Simulation summary

- two-step (AB) thermal ALD of Mo on single-crystal Mo(110), A = Mo(CH2CHCH2)4, B = N2O, doses: 10 Pa for 2 s then 100 Pa for 10 s, with 5 s purges: a mean-field microkinetic model on RPBE//rev-vdW-DF2 (worse than guessing on published processes) (remark: this model missed its lab check; the precursor already loosens a ligand as it lands; the model has no sink for the precursor's carbon, so any that stays limits growth; saturation is unsure, as dense layers rebuild the surface; no growth of Mo, with solid Mo4O11 favoured; that may be false, as this functional puts deposition too far uphill) net number of Mo atoms deposited per unit area per cycle at 100 °C 0.00 atoms/nm², net number of Mo atoms deposited per unit area per cycle at 200 °C 0.00 atoms/nm², net number of Mo atoms deposited per unit area per cycle at 300 °C 0.00 atoms/nm²
- MoCl4/SiH3N(CH3)2 thermal ALD of MoSi2 (MoCl4 dosed first) on Si-terminated t-MoSi2(112) (t = tetragonal), doses: 10 Pa for 2 s then 100 Pa for 10 s, with 5 s purges: a mean-field microkinetic model on rev-vdW-DF2 (worse than guessing on published processes) (remark: this model missed its lab check; some by-products' volatility is assumed; saturation is unsure, as dense layers rebuild the surface; self-limited growth; the amount may depend on the film's assumed reach) net number of Mo atoms deposited per unit area per cycle at 300 °C 13 atoms/nm², net number of Si atoms deposited per unit area per cycle at 300 °C 25 atoms/nm²